Computed values

CoFePt$_2$ (010) in No. 8, 6.7 Å thin film by HSE06 -> work function 4.29 eV
K2N2Cl, (010) film, about 8 Å thick (on the ordered crystal's own axes), with Cs for the outermost K by MS-PBEl -> work function 1.07 eV
Ti2Te3 in C2/m, (100) surface, 6.0 Å film by LDA -> work function 4.69 eV
AuCuNi$_2$ (110) in No. 99, 3.8 Å thin film by HSEsol (remark: doubtful) -> work function 4.84 eV
La$_2$Mg$_3$Pd$_2$, (100) film, roughly 14 angstroms thick, using the ordered phase's crystallographic axes, outermost lanthanum atoms replaced by cerium by PBEsol -> work function 3.10 eV
Co$_3$Ni$_3$Pt (0001) in No. 176, 8.2 Å thin film by HSE06 (remark: doubtful: the run may have ended in a false, metastable or unconverged electronic or spin state) -> work function 4.36 eV
AlCV$_2$, (11-20) film, roughly 7 angstroms thick, using the ordered phase's crystallographic axes, outermost aluminum atoms replaced by silicon by HSE06 -> work function 3.72 eV
MgY$_2$ (110) in No. 123, 10.3 Å thin film by PBEsol -> work function 3.29 eV